Calculated properties

Cl4 Cs1 In2 Rb1 in P2/m, #10 by r²SCAN+rVV10 => 5p orbital population per In atom (occupied states) 0.7, 3p orbital population per Cl atom (occupied states) 5.6, mean energy of the filled chlorine 3p states measured from the valence band edge -2.47 eV